## pristine Ru(0001), reaction HfCl4 → HfCl4* (between the inhibitors) at a full inhibitor layer of pivalic acid (bound by tBuCOOH → C5H9O2* + ½ H2; 3.8 per nm²), less one molecule per cell,, simulation cell cross-section 1.57 nm²
optB88-vdW//r2SCAN+rVV10 results
remark: not checked against measurements; other bonds change too; the inhibitors move aside, over an unknown barrier
reaction energy from the separated reactants to the adsorbed products: -2.25 eV